1. AgCdO2 [C2/m]: DFT (r2SCAN) mass density 8.05 g cm⁻³, energy relative to competing phases 6 meV/atom, atomisation energy per atom 3.11 eV atom⁻¹
2. Au$_3$InSe$_4$ [Ibam]: r2SCAN+rVV10 mass density 8.02 g cm⁻³, energy relative to competing phases 47 meV/atom, atomisation energy per atom 3.33 eV atom⁻¹